DFT results

[optB86b-vdW] CdI2-type GeI2 (P-3m1): magnetic moment per atom = 0.00 Bohr magnetons per atom
[r2SCAN+rVV10] monoclinic Ag2Ga2TeS3 (C2, #5): magnetic moment per atom = 0.00 Bohr magnetons per atom
[r2SCAN+rVV10] orthorhombic SnO (Pmn2_1, #31): magnetic moment per atom = 0.00 Bohr magnetons per atom
[rev-vdW-DF2] tetragonal ThSbSe (P4/nmm, #129): magnetic moment per atom = 0.00 Bohr magnetons per atom